Simulation summary

Q: What does r2SCAN give for antiperovskite TlY3C?
A: The bulk modulus B_0 is 83 GPa.

Task: estimate the r2SCAN result for Pd2LuGd2 (R-3).
Answer: bulk modulus B_0 71 GPa

Q: What does PBE give for MgBe2N2 (P-3m1)?
A: The bulk modulus B_0 is 184 GPa.

Q: What does r2SCAN give for Ti4Ag (I4/mmm) (no spin)?
A: The bulk modulus B_0 is 112 GPa.

Q: What does r2SCAN give for PdZrAs (P-62m) (without spin polarization)?
A: The bulk modulus B_0 is 152 GPa.

Q: What does r2SCAN+rVV10 give for GaPb2CsO6 (C2/m)?
A: The bulk modulus B_0 is 52 GPa.

Q: What does r2SCAN give for AuNi4Y (F-43m)?
A: The bulk modulus B_0 is 160 GPa.

Q: What does r2SCAN give for ScY2B4N (P6_3/mmc)?
A: The bulk modulus B_0 is 175 GPa.